{"formula": "ZrYBa₂O₆", "sg": "C2/m", "case": "chlorine incorporated on the oxygen sublattice (Cl_O) (5-fold site), 1 in 18", "xc": "PBEsol", "substitution energy [eV]": -0.24}
{"formula": "GaZnBa", "sg": "P6̄m2", "case": "silicon incorporated on the gallium sublattice (Si_Ga), 1 in 8", "xc": "optB88-vdW", "remark": "doubtful: it includes the strain energy of another functional's geometry", "substitution energy [eV]": -0.18}
{"formula": "In₅Sc₃", "sg": "Cmmm", "case": "gallium incorporated on the indium sublattice (Ga_In) (site 3 of 3), 1 in 20", "xc": "optPBE-vdW", "remark": "doubtful: it includes the strain energy of another functional's geometry", "substitution energy [eV]": -0.10}
{"formula": "WAl5", "sg": "P6322", "case": "Ir substituting for Al (site 3 of 3), 1 in 30", "xc": "PBEsol", "substitution energy [eV]": -0.70}
{"formula": "Lu₂Si₂O₇", "sg": "C2/m", "case": "copper incorporated on the silicon sublattice (Cu_Si), 1 in 6", "xc": "PBEsol", "substitution energy [eV]": 10.31}
{"formula": "Al₂Sr₃As₄", "sg": "C2/c", "case": "gallium incorporated on the aluminum sublattice (Ga_Al), 1 in 8", "xc": "HSE06", "remark": "doubtful: it includes the strain energy of another functional's geometry", "substitution energy [eV]": 0.50}
{"formula": "W2C", "sg": "P-31m", "case": "Br substituting for C (site 1 of 2), 1 in 9", "xc": "PET-OMat-S (machine-learned potential)", "substitution energy [eV]": 6.90}
{"formula": "W₄STe₇", "sg": "P3m1", "case": "arsenic incorporated on the tellurium sublattice (As_Te) (site 1 of 7), 1 in 28", "xc": "HSE06", "remark": "doubtful: it includes the strain energy of another functional's geometry", "substitution energy [eV]": 0.77}
{"formula": "V₂BaO₆", "sg": "C222", "case": "phosphorus incorporated on the oxygen sublattice (P_O) (site 1 of 5), 1 in 18", "xc": "r2SCAN", "substitution energy [eV]": 6.06}
{"formula": "Y₃Ca", "sg": "P6̄m2", "case": "zirconium incorporated on the yttrium sublattice (Zr_Y) (next to 12 Y), 1 in 27", "xc": "PET-MAD-S 1.6 (machine-learned potential)", "substitution energy [eV]": 0.45}
{"formula": "Ti₃GeO₈", "sg": "P4̄m2", "case": "tantalum incorporated on the titanium sublattice (Ta_Ti) (site 1 of 2), 1 in 12", "xc": "PBEsol", "substitution energy [eV]": 0.89}
{"formula": "Sn3Si4Ge7", "sg": "Imm2", "case": "Pb substituting for Si (site 4 of 4), 1 in 8", "xc": "PET-OMat-S (machine-learned potential)", "substitution energy [eV]": 0.54}
{"formula": "Sc3PtAu2In3", "sg": "P31m", "case": "Zn substituting for In, 1 in 9", "xc": "PBEsol", "substitution energy [eV]": 0.36}
{"formula": "SnGeO₄", "sg": "Cmmm", "case": "selenium incorporated on the oxygen sublattice (Se_O) (next to 2 Ge and 1 Sn), 1 in 16", "xc": "r²SCAN+D3(BJ)", "remark": "doubtful: it includes the strain energy of another functional's geometry", "substitution energy [eV]": 5.44}
{"formula": "Al₂Ni₆Y₃", "sg": "Im3̄m", "case": "lanthanum incorporated on the yttrium sublattice (La_Y), 1 in 12", "xc": "PET-OMAD-S (machine-learned potential)", "substitution energy [eV]": 0.60}
{"formula": "B2 CuPd", "case": "bismuth incorporated on the palladium sublattice (Bi_Pd), 1 in 16", "xc": "r²SCAN+SOC", "remark": "doubtful: it includes the strain energy of another functional's geometry", "substitution energy [eV]": 0.56}
{"formula": "YGeS", "sg": "I4/mmm", "case": "Si substituting for Ge, 1 in 10", "xc": "HSE06", "remark": "doubtful: it includes the strain energy of another functional's geometry", "substitution energy [eV]": 0.23}
{"formula": "Tl2PtCl4Br2", "sg": "I4/mmm", "case": "Sb substituting for Pt, 1 in 4", "xc": "HSE06", "remark": "doubtful: it includes the strain energy of another functional's geometry", "substitution energy [eV]": -0.39}
{"formula": "Al₆CuAg", "sg": "Fm3̄m", "case": "platinum incorporated on the copper sublattice (Pt_Cu), 1 in 4", "xc": "N12", "remark": "doubtful: it includes the strain energy of another functional's geometry", "substitution energy [eV]": -1.63}
{"formula": "In8P5As3", "sg": "Cm", "case": "Pb substituting for In (site 5 of 6), 1 in 16", "xc": "MS-PBEl", "remark": "doubtful: it includes the strain energy of another functional's geometry", "substitution energy [eV]": 1.28}
{"formula": "Y2WO6", "sg": "P42/mnm", "case": "Mo substituting for W, 1 in 4", "xc": "LDA", "remark": "doubtful: it includes the strain energy of another functional's geometry", "substitution energy [eV]": 1.19}
{"formula": "Mn₅Si₃", "sg": "P6₃/mcm", "case": "cobalt incorporated on the manganese sublattice (Co_Mn) (15-fold site), 1 in 20", "xc": "PBEsol", "remark": "doubtful", "substitution energy [eV]": -0.05}
{"formula": "InHf₄N₃", "sg": "P6₃/mmc", "case": "phosphorus incorporated on the nitrogen sublattice (P_N) (site 2 of 2), 1 in 18", "xc": "SCAN+rVV10", "remark": "doubtful: it includes the strain energy of another functional's geometry", "substitution energy [eV]": 3.00}
{"formula": "Ba2MgB2O6", "sg": "R-3m", "case": "Se substituting for O, 1 in 24", "xc": "r2SCAN", "substitution energy [eV]": 4.94}